Simulation summary

PBEsol run on Y4AsTe3(100) slab [I4/mmm], 6.0 Å film (remark: doubtful) finished: density of states within about 0.2 eV of the Fermi level = 0.481 states/eV per atom
r2SCAN+rVV10 run on Sc7Ge2Te2(010) slab [Imm2], 20.6 Å film finished: density of states within about 0.2 eV of the Fermi level = 0.919 states/eV per atom
LDA run on MoTi2(001) slab [I4/mmm], 9.4 Å film finished: density of states within about 0.2 eV of the Fermi level = 1.486 states/eV per atom
MVS run on InSr2As2(100) slab [Cmc21], 4.3 Å film finished: density of states within about 0.2 eV of the Fermi level = 0.939 states/eV per atom
PBEsol run on Al5Ni2Pt2Rh, (110) thin film, about 8 Å thick (on the ordered crystal's own axes) finished: density of states within about 0.2 eV of the Fermi level = 0.416 states/eV per atom
r2SCAN+SOC run on V2TiHfN4 [R3m] finished: density of states within about 0.2 eV of the Fermi level = 0.566 states/eV per atom
AM05 run on RuNb2Ta2(101) slab [I4/mmm], 9.4 Å film finished: density of states within about 0.2 eV of the Fermi level = 0.729 states/eV per atom
HSE12s run on LaScZn2 [P4/mmm], (110) surface, 7.3 Å film finished: density of states within about 0.2 eV of the Fermi level = 0.779 states/eV per atom
BEEF-vdW run on Sn2GaY6(10-10) slab [P-62m], 21.3 Å film finished: density of states within about 0.2 eV of the Fermi level = 1.546 states/eV per atom
PBEsol run on Pt2BaAs2(100) slab [I4/mmm], 8.9 Å film (remark: doubtful) finished: density of states within about 0.2 eV of the Fermi level = 0.500 states/eV per atom
PBEsol run on SnZr2(001) slab [Pnma], 13.7 Å film finished: density of states within about 0.2 eV of the Fermi level = 0.971 states/eV per atom
TM run on 1T-Ta2CS2 [P-3m1] finished: density of states within about 0.2 eV of the Fermi level = 0.254 states/eV per atom